Simulation summary

crystal	space group	case	method	remark	result
KHBr2	I4/mcm	(100) surface, 10.9 Å film	SCAN	-	CBM depth below vacuum 1.80 eV
Zn6Se5Te	P31m	-	Stillinger-Weber (force field)	without LO-TO splitting	highest Γ-point phonon frequency 331 1/cm
monoclinic Pt9Ag5Au	Cm, No. 8	-	PET-OMAD-S (machine-learned potential)	-	GH 56.32 GPa; Hill-averaged Young's modulus 154.4 GPa; Γ-point frequency of the computational cell's topmost phonon branch 186.3 1/cm; enthalpy of mixing ΔH_mix from the R-3m end members Pt3Au2 and Pt3Ag2 -2.770 meV/atom; VRH Poisson's ratio 0.371; longitudinal wave speed cL in a polycrystal 3.933 km/s
tetragonal Hf2Ga2Al	P4/mbm, No. 127	Va_Ga⁰, 40-atom cell, chemical potentials of the pure elements	r2SCAN+D3(BJ)+SOC	doubtful: it includes the strain energy of another functional's geometry	defect formation enthalpy ΔHf 2.32 eV
cubic Sc15RuN16	Im-3m, No. 229	-	PBEsol+DMFT	-	maximum long-time d-shell magnetic moment in the paramagnetic phase 0.705 μ_B; largest instantaneous d-shell moment m_inst 1.547 μ_B
triclinic ordered Ge0.5Sn0.25Si0.25O2	P-1, No. 2	-	MACE-MPA-0 (machine-learned potential)	-	enthalpy of formation -1.98 eV per atom
tetragonal Mg4La5Ag	P4/mmm, No. 123	Li_Ag, 1 out of 4	PET-OMat-S (machine-learned potential)	-	ΔE_sub 0.77 eV
(010)-oriented monoclinic AuCoS2 surface	P2/c, No. 13	film thickness 6.6 Å	r2SCAN+rVV10	-	surface energy σ 0.92 J/m2
Sc4CS3	Cmmm	-	SG4	-	enthalpy of formation -1.68 eV per atom
(010)-oriented orthorhombic KTlCdSnTe4 surface	I222, No. 23	film thickness 4.2 Å	DFT-r2SCAN	-	CBM depth below vacuum 4.35 eV
tetragonal V4Co5Sb5	I-4, No. 82	Mo_V, 1 out of 8	DFT-HSE06	-	calculated maximum gap around the Fermi energy 1.212 eV; calculated occupied-unoccupied gap 0.000 eV
MgTi4N5	Immm	neutral N interstitial, 50-atom cell, from the pure elements	DFT-r2SCAN	-	defect formation enthalpy ΔHf 4.16 eV
triclinic Sr3Ag3Zn7Ga	P1, No. 1	far configuration	r2SCAN+SOC	doubtful: it includes the strain energy of another functional's geometry	pair interaction energy (negative = attractive) 0.037 eV
trigonal ZrTa5Al2C4	P-3m1, No. 164	Hf_Ta (site 3 of 3), 1 out of 20	DFT-PBEsol	-	ΔE_sub -0.69 eV
rhombohedral LAO	-	K_La, 1 out of 8	DFT-PBEsol	-	cell parameter a 5.344 Å; lattice parameter c 13.07 Å; mean dopant-site bond length (CN = 12) 2.752 Å; change in cell volume per atom -0.161 %
monoclinic BaPt4Pd8	C2/m, No. 12	Va_Pd⁰ (10-fold site), 26-site supercell	rMS-RPBEl	-	electronic density of states near the Fermi level (within about 0.4 eV) 1.201 states/eV per atom
(100)-oriented monoclinic RbCrCl3 surface	C2/c, No. 15	film thickness 12.0 Å	DFT-r2SCAN	not the ground state	total magnetic moment per atom 0.80 Bohr magnetons per atom
rhombohedral Ca4Ag2AuBi	R-3m, No. 166	-	SOGGA	-	atomic volume 24.9 Å³ per atom
IrCoCu2Al6	P3m1	Mn substituting for Ir, 1 in 4	r2SCAN+rVV10	-	ΔE_sub 2.98 eV
tetragonal ZrGe2N4	I-42d, No. 122	-	WC	-	calculated electronic band gap 2.78 eV
(110)-oriented tetragonal Ti4AgZn surface	P4/mmm, No. 123	film thickness 6.2 Å	DFT-r2SCAN	-	work function φ 4.22 eV
tetragonal SrAl2Te4	I422, No. 97	Va_Al⁰, 28-atom cell, chemical potentials of the pure elements	DFT-r2SCAN	-	defect formation enthalpy ΔHf 3.47 eV
Na2TiTeO6	R3	N substituting for O (site 2 of 2), 1 in 18	DFT-r2SCAN	-	net spin magnetisation per cell 1 μ_B; max. atomic spin moment ms 0.720 μ_B
Sc4HfN4	R-3m	neutral N vacancy (next to 3 Hf and 3 Sc), 36-atom cell, from the pure elements	DFT-HSE06	doubtful: it includes the strain energy of another functional's geometry	defect formation enthalpy ΔHf 4.08 eV